DFT results

Calculations on Al$_{5}$BP$_{6}$ (P31m) with vdW-DF2 yield a ΔE$_{mix}$ vs. P63mc BP and P63mc AlP of 78.69 meV atom⁻¹.